compound & symmetry & method & result \\
\hline
Sn3Ir2La4Ge2 & C2/m & DFT (r2SCAN) & density of states at the Fermi level 0.60 per eV per atom \\
Pd3IrLa2Ge4 & P4mm & DFT (r2SCAN) & per-atom electron population of the occupied Pd(4d) states 9.2; centre of gravity of the occupied Pd 4d states with respect to the Fermi energy -3.56 eV; per-atom electron population of the occupied Ge(4s) states 1.4; centre of gravity of the occupied Ge 4s states with respect to the Fermi energy -8.96 eV; per-atom electron population of the occupied Ge(4p) states 2.8; centre of gravity of the occupied Ge 4p states with respect to the Fermi energy -3.25 eV \\
Li2(BF4)F & I41/amd & hybrid DFT (HSE06) & calculated band gap 10.09 eV \\
AgGeTeS & Cm & r²SCAN+rVV10 & bulk resistivity times mean free path along the axis where the product is largest 552 ×10⁻¹⁶ Ω m² \\